Simulation summary

transition-state theory on HSE06-D3(BJ)//r2SCAN+rVV10 run on H-terminated Si(001)-(2×1), reaction SnCl2(g) + H* → SnHCl2* (insertion in a surface bond) at a surface Ge atom next to Si, 2.36 nm² cell (remark: not checked against measurements) finished: log10(kf/s⁻¹) at 800 °C starting from the adsorbed pre-reaction complex = 6.0, log10(kf/s⁻¹) at 1000 °C starting from the adsorbed pre-reaction complex = 7.0
transition-state theory on r2SCAN+rVV10 run on noncrystalline SiO2 surface with 4.1 OH per 100 Å², etch step (*O)3SiCl + HCl(g) + H2O(g) → (*O)2SiCl2 + *OH + H2O(g) (HCl breaking the Si-O back bond, with H2O as the proton's relay), at the Si that starts bonded to O at 1.60, O at 1.62, O at 1.64 and Cl at 2.04 Å, whose 1.64 Å bond breaks, 1.45 nm² cell (remark: this method missed its lab check on barriers; one patch of a glass that a learned potential made; one site of one small amorphous model; the reference surface relaxed to a lower form; the surface is metastable, as it has a lower form) finished: log₁₀[k(25 °C)/s⁻¹] for reaction from the adsorbed complex = -7.9, log₁₀[k(250 °C)/s⁻¹] for reaction from the adsorbed complex = 0.4, log₁₀[k(600 °C)/s⁻¹] for reaction from the adsorbed complex = 4.8
transition-state theory on r2SCAN+rVV10 run on otherwise hydrogen-covered silicon (001)-(2×1) surface with SB steps in the nonrebonded configuration, reaction Si2H5* + H* → SiH2* + SiH4(g) (elimination from an adsorbed fragment; the group's SiH3 leaves with the other site's H) at two neighbouring atoms of a step's edge (Si-Si2H5 and Si-H), 4.73 nm² cell (remark: not checked against measurements) finished: decadic logarithm of the kinetic constant for passing over the barrier, k in s⁻¹, at 400 °C = -6.7, decadic logarithm of the kinetic constant for passing over the barrier, k in s⁻¹, at 600 °C = -2.1, decadic logarithm of the kinetic constant for passing over the barrier, k in s⁻¹, at 800 °C = 0.8, decadic logarithm of the kinetic constant for passing over the barrier, k in s⁻¹, at 1000 °C = 2.8